PuCaCsBr6 (P-31c, trigonal) by r2SCAN+rVV10 => electron eff. mass (ab plane) 42 m_0
Ga2Ir3S2 (R-3m, rhombohedral) by r²SCAN => DOS at the Fermi level 0.50 per eV per atom